Calculated properties

Within r2SCAN molecular dynamics, the recoil ejection of OH from the surface of α-cristobalite SiO2(101) slab with F coverage 4.9 nm⁻² and 0.6 nm⁻² of additional HF (entire OH fragment knocked perpendicularly away from the surface, initially held by 1 O–Si bond with its O atom 0.61 Å lower than the highest atom, lateral cell area 1.63 nm², 0 K) (remark: not checked against measurements) is found to have an outward translational energy of desorbed OH (estimated, 8.219 eV recoil) of 0.24 eV and an outward translational energy of desorbed OH (estimated, 8.671 eV recoil) of 0.88 eV.